Crystal	Space group	Functional	Remark	Result
ordered Mo0.5W0.5SiC2	P3m1, trigonal	PET-OMAD-S (machine-learned potential)	-	c44 61.88 GPa; VRH Poisson's ratio 0.331; polycrystalline longitudinal elastic wave velocity vl 7.012 km/s; transverse sound velocity vt of the polycrystalline aggregate 3.525 km/s; Debye temperature from elastic wave velocities 522.0 K
Ge2SnS2Se	P3m1, trigonal	GGA-PBEsol	-	c44 40.96 GPa; VRH Poisson's ratio 0.239; polycrystalline longitudinal elastic wave velocity vl 4.169 km/s; transverse sound velocity vt of the polycrystalline aggregate 2.441 km/s; Debye temperature from elastic wave velocities 289.3 K
LiSr2BiO	P4/mmm, tetragonal	SG4	-	c44 45.40 GPa; VRH Poisson's ratio 0.193; polycrystalline longitudinal elastic wave velocity vl 4.104 km/s; transverse sound velocity vt of the polycrystalline aggregate 2.532 km/s; Debye temperature from elastic wave velocities 290.4 K
Ba3OS2	P-3m1	MACE-MPA-0 (machine-learned potential)	-	c44 26.36 GPa; VRH Poisson's ratio 0.303; polycrystalline longitudinal elastic wave velocity vl 3.808 km/s; transverse sound velocity vt of the polycrystalline aggregate 2.023 km/s; Debye temperature from elastic wave velocities 217.9 K
RbSrSb	P4/nmm, tetragonal	PET-OMat-S (machine-learned potential)	-	c44 4.30 GPa; VRH Poisson's ratio 0.303; polycrystalline longitudinal elastic wave velocity vl 2.646 km/s; transverse sound velocity vt of the polycrystalline aggregate 1.406 km/s; Debye temperature from elastic wave velocities 130.0 K
K2AgOI	P4/mmm, tetragonal	SevenNet-l3i5 (machine-learned potential)	-	c44 11.17 GPa; VRH Poisson's ratio 0.266; polycrystalline longitudinal elastic wave velocity vl 3.160 km/s; transverse sound velocity vt of the polycrystalline aggregate 1.784 km/s; Debye temperature from elastic wave velocities 194.3 K
RbBeAs	P-6m2	PET-OMAD-S (machine-learned potential)	-	c44 21.59 GPa; VRH Poisson's ratio 0.190; polycrystalline longitudinal elastic wave velocity vl 4.562 km/s; transverse sound velocity vt of the polycrystalline aggregate 2.823 km/s; Debye temperature from elastic wave velocities 322.6 K
Mn2CuMoO6	R3, rhombohedral	MACE-MPA-0 (machine-learned potential)	-	c44 15.03 GPa; VRH Poisson's ratio 0.373; polycrystalline longitudinal elastic wave velocity vl 4.742 km/s; transverse sound velocity vt of the polycrystalline aggregate 2.134 km/s; Debye temperature from elastic wave velocities 310.4 K
ordered Cd0.2Zn0.8S	R3m, rhombohedral	PET-OMAD-S (machine-learned potential)	-	c44 24.36 GPa; VRH Poisson's ratio 0.322; polycrystalline longitudinal elastic wave velocity vl 5.005 km/s; transverse sound velocity vt of the polycrystalline aggregate 2.563 km/s; Debye temperature from elastic wave velocities 313.6 K
VRu2Si	P4/mmm, tetragonal	PET-OMAD-S (machine-learned potential)	-	c44 143.2 GPa; VRH Poisson's ratio 0.293; polycrystalline longitudinal elastic wave velocity vl 6.874 km/s; transverse sound velocity vt of the polycrystalline aggregate 3.716 km/s; Debye temperature from elastic wave velocities 530.2 K
Mg2Zn5S7	R3m, rhombohedral	MACE-MPA-0 (machine-learned potential)	-	c44 21.26 GPa; VRH Poisson's ratio 0.324; polycrystalline longitudinal elastic wave velocity vl 5.455 km/s; transverse sound velocity vt of the polycrystalline aggregate 2.781 km/s; Debye temperature from elastic wave velocities 335.9 K
NaCu2PSe4	I-42m	PET-OMAD-S (machine-learned potential)	-	c44 21.66 GPa; maximum zone-centre vibrational frequency of the computational cell 381.9 1/cm; VRH Poisson's ratio 0.350; polycrystalline longitudinal elastic wave velocity vl 3.953 km/s; transverse sound velocity vt of the polycrystalline aggregate 1.899 km/s; Debye temperature from elastic wave velocities 227.2 K
CsK2P	Fm-3m, cubic	PBEsol+D3(BJ)-ATM	-	c44 15.71 GPa; VRH Poisson's ratio 0.256; polycrystalline longitudinal elastic wave velocity vl 3.345 km/s; transverse sound velocity vt of the polycrystalline aggregate 1.915 km/s; Debye temperature from elastic wave velocities 203.6 K
Sr3AsCl3	Pm-3m, cubic	GGA-PBEsol	-	c44 15.27 GPa; VRH Poisson's ratio 0.238; polycrystalline longitudinal elastic wave velocity vl 4.384 km/s; transverse sound velocity vt of the polycrystalline aggregate 2.572 km/s; Debye temperature from elastic wave velocities 269.5 K
FeGaSn	F-43m, cubic	GGA-PBEsol	not the ground state; doubtful	c44 42.92 GPa; VRH Poisson's ratio 0.341; polycrystalline longitudinal elastic wave velocity vl 4.707 km/s; transverse sound velocity vt of the polycrystalline aggregate 2.314 km/s; Debye temperature from elastic wave velocities 301.2 K
ordered Rb0.5Na0.5MgP	P4mm, tetragonal	PET-OMat-S (machine-learned potential)	-	c44 7.95 GPa; VRH Poisson's ratio 0.227; polycrystalline longitudinal elastic wave velocity vl 3.866 km/s; transverse sound velocity vt of the polycrystalline aggregate 2.297 km/s; Debye temperature from elastic wave velocities 257.1 K
TaPt2Cu	I4/mmm	EAM (force field)	doubtful: it relaxed to a cell whose proportions differ from the given one's by over 8%	c44 77.96 GPa; VRH Poisson's ratio 0.395; polycrystalline longitudinal elastic wave velocity vl 3.897 km/s; transverse sound velocity vt of the polycrystalline aggregate 1.626 km/s; Debye temperature from elastic wave velocities 224.3 K
La4SnS3	I4/mmm	PET-OMat-S (machine-learned potential)	-	c44 20.76 GPa; maximum zone-centre vibrational frequency of the computational cell 255.9 1/cm; VRH Poisson's ratio 0.279; polycrystalline longitudinal elastic wave velocity vl 4.438 km/s; transverse sound velocity vt of the polycrystalline aggregate 2.459 km/s; Debye temperature from elastic wave velocities 268.1 K
Hf2NbInC	P4/mmm	GGA-PBEsol	-	c44 54.69 GPa; VRH Poisson's ratio 0.318; polycrystalline longitudinal elastic wave velocity vl 4.811 km/s; transverse sound velocity vt of the polycrystalline aggregate 2.483 km/s; Debye temperature from elastic wave velocities 320.3 K
Ca2RhGaN	P4/mmm, tetragonal	PET-OMat-S (machine-learned potential)	-	c44 39.70 GPa; VRH Poisson's ratio 0.290; polycrystalline longitudinal elastic wave velocity vl 5.079 km/s; transverse sound velocity vt of the polycrystalline aggregate 2.762 km/s; Debye temperature from elastic wave velocities 342.2 K
AlV3O6	R3, rhombohedral	MACE-MPA-0 (machine-learned potential)	not the ground state	c44 64.39 GPa; VRH Poisson's ratio 0.346; polycrystalline longitudinal elastic wave velocity vl 7.896 km/s; transverse sound velocity vt of the polycrystalline aggregate 3.833 km/s; Debye temperature from elastic wave velocities 592.4 K
ordered AlP0.2As0.8	I-4m2, tetragonal	GFN1-xTB (tight binding)	-	c44 40.04 GPa; VRH Poisson's ratio 0.309; hardness (Vickers, empirical estimate) 4.481 GPa; polycrystalline longitudinal elastic wave velocity vl 5.473 km/s; transverse sound velocity vt of the polycrystalline aggregate 2.879 km/s; Debye temperature from elastic wave velocities 344.2 K
TaZr2W3C3	P3m1, trigonal	PET-OMat-S (machine-learned potential)	-	c44 67.72 GPa; VRH Poisson's ratio 0.315; polycrystalline longitudinal elastic wave velocity vl 5.239 km/s; transverse sound velocity vt of the polycrystalline aggregate 2.725 km/s; Debye temperature from elastic wave velocities 375.9 K
MgBi2ZrO6	R-3, rhombohedral	MACE-MPA-0 (machine-learned potential)	-	c44 48.75 GPa; VRH Poisson's ratio 0.259; polycrystalline longitudinal elastic wave velocity vl 4.655 km/s; transverse sound velocity vt of the polycrystalline aggregate 2.653 km/s; Debye temperature from elastic wave velocities 361.9 K
CaMgTe2	R-3m, rhombohedral	PET-OMAD-S (machine-learned potential)	-	c44 31.40 GPa; VRH Poisson's ratio 0.247; polycrystalline longitudinal elastic wave velocity vl 4.233 km/s; transverse sound velocity vt of the polycrystalline aggregate 2.453 km/s; Debye temperature from elastic wave velocities 266.0 K
LaPdP	P-6m2, hexagonal	PET-OMAD-S (machine-learned potential)	-	c44 40.03 GPa; VRH Poisson's ratio 0.319; polycrystalline longitudinal elastic wave velocity vl 4.709 km/s; transverse sound velocity vt of the polycrystalline aggregate 2.429 km/s; Debye temperature from elastic wave velocities 296.0 K
BaCu2P2	I4/mmm, tetragonal	MACE-MPA-0 (machine-learned potential)	-	c44 30.41 GPa; VRH Poisson's ratio 0.292; polycrystalline longitudinal elastic wave velocity vl 4.148 km/s; transverse sound velocity vt of the polycrystalline aggregate 2.248 km/s; Debye temperature from elastic wave velocities 276.5 K
Ba2SrCaAu	P4/mmm, tetragonal	PET-OMat-S (machine-learned potential)	-	c44 9.21 GPa; VRH Poisson's ratio 0.266; polycrystalline longitudinal elastic wave velocity vl 2.734 km/s; transverse sound velocity vt of the polycrystalline aggregate 1.544 km/s; Debye temperature from elastic wave velocities 138.8 K
Co5Ni	P4/mmm, tetragonal	SevenNet-0 (machine-learned potential)	-	c44 81.34 GPa; VRH Poisson's ratio 0.312; polycrystalline longitudinal elastic wave velocity vl 5.081 km/s; transverse sound velocity vt of the polycrystalline aggregate 2.655 km/s; Debye temperature from elastic wave velocities 399.5 K
Hf2WPt	Fm-3m, cubic	GGA-PBEsol	-	c44 89.29 GPa; ħω_p (directional average) 2.996 eV; (ρλ)_avg over directions 28.73 10⁻¹⁶ Ω m²; VRH Poisson's ratio 0.310; polycrystalline longitudinal elastic wave velocity vl 4.253 km/s; transverse sound velocity vt of the polycrystalline aggregate 2.230 km/s
MgCdHgS3	P3m1, trigonal	PET-OMat-S (machine-learned potential)	-	c44 15.00 GPa; VRH Poisson's ratio 0.353; polycrystalline longitudinal elastic wave velocity vl 3.997 km/s; transverse sound velocity vt of the polycrystalline aggregate 1.903 km/s; Debye temperature from elastic wave velocities 216.9 K
CoPdSi	F-43m, cubic	r²SCAN	-	c44 49.01 GPa; VRH Poisson's ratio 0.344; polycrystalline longitudinal elastic wave velocity vl 5.958 km/s; transverse sound velocity vt of the polycrystalline aggregate 2.903 km/s; Debye temperature from elastic wave velocities 407.2 K